GGA-PBEsol predicts that CoAu$_3$Al$_6$(11$\bar{2}$0) surface in P3m1, #156 (8.5 Å thick film) has a surface energy γ of 1.23 J/m^2. HSE06 hybrid DFT predicts that Na substituting for Ca in Ba2CaBiO6 in R-3 (1 in 4) has a near-Fermi-level density of states (DOS, window half-width ≈ 0.4 eV) of 0.735 states/eV per atom. rev-vdW-DF2 predicts that the (110) surface of Nb4VIr5 in P4/mmm (6.0 Å film) (remark: doubtful: it includes the strain energy of another functional's geometry) has a surface energy γ of 3.09 J/m^2. AM05 predicts that the point defect V$_{Mg}$ (q = 0) in ordered MgIn$_{0.5}$Al$_{1.5}$O$_4$ in C2/m, #12 (28-atom host supercell) has a net magnetic moment of the simulation cell (spin only) of 2 μ_B and a largest single-site spin moment (m$_{max}$) of 0.445 μ_B.